r2SCAN run on LaCoAl (C2/m) finished: interband contribution to ε2 at 0.5 eV = 51, interband contribution to ε2 at 0.75 eV = 41, interband contribution to ε2 at 1 eV = 31, interband contribution to ε2 at 1.25 eV = 27, interband contribution to ε2 at 1.5 eV = 22, interband contribution to ε2 at 2 eV = 19
r2SCAN run on AgMg2WO6 (P1) finished: E_VBM − E_VBM(opposite spin) = 0.05 eV, spin splitting between the conduction band edges = 2.53 eV
r2SCAN+rVV10 run on Ti2TaTe6 (C2/m, #12) finished: λ_dip (reflectance) = 580 nm, reflectivity at the dip = 30 %
r2SCAN+rVV10 run on TbAg(C2O4)(SO4)·H2O (C2/m, #12) finished: Ag 4d PDOS per atom integrated over occupied states = 9.9, silver 4d band centre (filled states only, valence band top at zero) = -1.29 eV, Tb 5d PDOS per atom integrated over occupied states = 1.2, terbium 5d band centre (filled states only, valence band top at zero) = -4.98 eV, H 1s PDOS per atom integrated over occupied states = 0.3, hydrogen 1s band centre (filled states only, valence band top at zero) = -7.84 eV